Simulation summary

MACE-MPA-0 (machine-learned potential) run on Ti₄IrAg₃ (P4/mmm, tetragonal) finished: lowest optical phonon at the zone centre (negative if imaginary) = -69.92 cm⁻¹
SevenNet-l3i5 (machine-learned potential) run on Sn₃Ge₃N₈ (R3, rhombohedral) finished: lowest optical phonon at the zone centre (negative if imaginary) = 89.46 cm⁻¹